First-principles data

Task: estimate the RPBE result for GaSb (F-43m, #216) (in uniaxial strain normal to (111), lateral lattice held) (remark: not checked against measurements).
Answer: ideal strength in uniaxial strain (first peak of the true stress) 7.02 GPa and engineering tensile strain at the peak stress 15 %